orthorhombic Pb3CdSTe3 in Amm2
functional: PET-OMAD-S (machine-learned potential)
B0: 29 GPa

Hf2SnN in R-3m
functional: PET-MAD-S 1.6 (machine-learned potential)
shear modulus (VRH average): 65.34 GPa
Young's modulus E in the Hill approximation: 168.6 GPa
elastic modulus C11: 225.9 GPa
elastic modulus C12: 80.28 GPa
elastic modulus C13: 89.87 GPa
elastic modulus C33: 233.0 GPa

rhombohedral BaMg2Sb2O8 in R-3, on the lattice of BaMg2As2O8
functional: DFT (r2SCAN)
average nearest-neighbor distance ⟨dNN⟩: 1.965 angstrom
⟨d⟩ from the Sb site to its 4 NNs: 1.866 angstrom

monoclinic ordered Mg0.25Cd0.25Zn0.5Te0.75S0.25 in Cm
functional: DFT (r2SCAN)
electron effective mass: 0.15 m_e

rhombohedral LuAuF6 in R-3
functional: DFT (r2SCAN)
remark: doubtful: it relaxed to a cell whose proportions differ from the given one's by over 8%; without LO-TO splitting
top zone-centre optical mode: 540 cm-1

tetragonal RbAg2H2F in I4/mmm, on the lattice of RbK2H2F
functional: hybrid DFT (HSE06)
theoretical band gap Eg: 2.67 eV

Zr3PdAl3Si2 in P-62m
functional: DFT (LDA)
N(E) within ~0.2 eV of EF: 0.675 states/eV per atom

orthorhombic Ba4Ag3AuAs2P2 in Imm2
functional: DFT (r2SCAN)
average distance between Au and its 3 nearest neighbours: 2.628 angstrom

ThCr2Si2-type SrCo2Si2, +1% biaxial strain in the (001) plane
functional: DFT (PBEsol)
softest optical mode frequency at q = 0 (negative if unstable): 160.9 cm-1

CrSiTe3 in R-3, +2.4% uniaxial strain along [1-100], other dimensions held
functional: r²SCAN+D3(BJ)
softest optical mode frequency at q = 0 (negative if unstable): 78.07 cm-1

hexagonal Zn2CoSn in P63/mmc
functional: hybrid DFT (HSE06)
mean atomic volume: 15.6 Å³/atom

triclinic AsF4 in P1, at 4.5 GPa
functional: rVV10
softest optical mode frequency at q = 0 (negative if unstable): 64.80 cm-1

rhombohedral Mo2Ti3Mn in R-3m
functional: SevenNet-l3i5 (machine-learned potential)
formation energy per atom: 0.02 eV/atom

tetragonal magnesium selenate (MgSeO4) in I-4, +0.75% biaxial strain in the (001) plane
functional: hybrid DFT (HSE06)
theoretical band gap Eg: 6.29 eV

NbIr in P4/mmm
functional: HSE12s
remark: without LO-TO splitting
top zone-centre optical mode: 213 cm-1

tetragonal HfNi4Al3 in P4/mmm
functional: DFT (PBEsol)
B0: 170 GPa

orthorhombic MgTiRuIr in Imm2
functional: SCAN+rVV10
mean atomic volume: 14.2 Å³/atom

Ta2WRu in Fm-3m
functional: DFT (PBEsol)
remark: without LO-TO splitting
top zone-centre optical mode: 207 cm-1

Mg2ZnHgS4 in P-42m
functional: rSCAN
remark: doubtful: it includes the strain energy of another functional's geometry
formation energy per atom: -1.14 eV/atom

tetragonal Rb2HfBrI5 in I4mm
functional: r²SCAN+SOC
harmonic average of the effective mass of holes over crystal directions: 0.711 m_e

orthorhombic Ru4Al3Si in Pmmm
functional: DFT (r2SCAN)
mean atomic volume: 13.0 Å³/atom

tetragonal SrIrPdGa2 in I-4m2
functional: DFT (r2SCAN)
N(E) within ~0.2 eV of EF: 0.456 states/eV per atom
ħω_p (directional average): 4.239 eV
intraband plasma frequency ωp (E ∥ ab): 3.732 eV
c-axis unscreened plasma energy: 5.104 eV
mean ρ0 × λ over crystal directions: 16.42 10⁻¹⁶ Ω m²
ρλ perpendicular to the c-axis: 19.28 10⁻¹⁶ Ω m²

Zr5Mo in C2/m, -1.2% biaxial strain in the (001) plane
functional: WC
N(E) within ~0.2 eV of EF: 1.314 states/eV per atom

hexagonal Zr4C2SbS in P-6m2
functional: DFT (PBEsol)
remark: doubtful
phonon-induced electrical resistivity in the c direction at 300 K: 47.69 μΩ-cm